Computed values

Calculations on Cs2AgPdI5 in P4/mmm with hybrid DFT (HSE06) yield a computed Eg (direct) of 1.36 eV. With hybrid DFT (HSE06), we obtain for K2GeF6 in P-3m1, no. 164 a computed Eg (direct) of 8.85 eV. With hybrid DFT (HSE06), we obtain for CsNH2 in P21/m a computed Eg (direct) of 3.43 eV. Calculations on orthorhombic CaCl2 in Pnnm, no. 58 with r2SCAN+rVV10 yield a computed Eg (direct) of 6.03 eV. As measured, it has a band gap of 10.5 eV (single crystal, XPS and quantum yield). Calculations on CeZr2N4 in R-3m, no. 166 with hybrid DFT (HSE06) yield a computed Eg (direct) of 2.25 eV. With hybrid DFT (HSE06), we obtain for CsCl-type CsI in Pm-3m a computed Eg (direct) of 5.05 eV. Experimentally, it has a band gap of 6.2 eV. Calculations on Li2MgTeBr2 in Cmc2_1, no. 36 with hybrid DFT (HSE06) yield a computed Eg (direct) of 3.38 eV. Calculations on Zn3Te2I2 in P-4m2, no. 115 with r2SCAN+D4 yield a computed Eg (direct) of 2.23 eV.